Calculated properties

| formula | symmetry | theory | remark | atomic volume [A^3/atom] |
|---|---|---|---|---|
| Sc₂Ag₂HfZrS₈ | C2/m | DFT-PBEsol | - | 21.2 |
| Ba₂Ag₂S₂Se | C2/m | PET-OMat-S+D3(BJ) (machine-learned potential) | - | 28.0 |
| InAl₃PAs₃ | R3m | PET-OMAD-S (machine-learned potential) | - | 23.5 |
| BaRuRhP₂ | I4̄m2 | PET-MAD-S 1.6 (machine-learned potential) | - | 20.0 |
| Sr₂Mg₂Zn₃CuSi₄ | Cm | DFT-r2SCAN | - | 19.6 |
| Rh₄Ni₃Ge | I4/mmm | DFT-r2SCAN | doubtful | 12.7 |
| HgInTeI | P3m1 | r2SCAN+D3(BJ) | - | 36.8 |
| Ga₂Mg₅Bi | I4/mmm | PET-MAD-S 1.6 (machine-learned potential) | - | 21.5 |
| Zr₃Mn₂Au | P4/mmm | SevenNet-l3i5 (machine-learned potential) | - | 17.8 |
| HfZrO₄ (HZO) | I4₁/a | TM | - | 11.2 |
| SrCa₅O₆ | C2/m | DFT-PBEsol | - | 14.2 |
| NaIrS₂ | P3̄m1 | DFT-PBEsol | - | 17.8 |
| Ta₂NbAg₆ | R3̄m | PET-OMat-S (machine-learned potential) | - | 17.5 |
| Cs2KLi3Se3O12 | Imm2 | SevenNet-0 (machine-learned potential) | - | 20.2 |
| AgCu₆ | R3̄ | EAM (force field) | - | 12.7 |
| KBa₂BiO₅ | Immm | DFT-PBEsol | - | 18.5 |
| YScGa | P4/nmm | DFT-r2SCAN | - | 24.1 |
| Zr₄CoAg₃ | P4/mmm | EAM (force field) | - | 19.3 |
| SrRuPF | P4/nmm | PET-MAD-S 1.6 (machine-learned potential) | - | 17.4 |
| ScGaNb₂O₈ | P1̄ | DFT-PBEsol | - | 11.1 |
| Ru₅Rh | C2/m | DFT-r2SCAN | - | 13.5 |
| LuTeH | P-6m2 | vdW-DF-cx | - | 18.0 |
| HfTaC₂ | P4/nmm | PET-OMat-S (machine-learned potential) | - | 11.8 |
| Y₄N₂Br₃Cl₃ | Cm | SevenNet-l3i5+D3(BJ) (machine-learned potential) | - | 23.9 |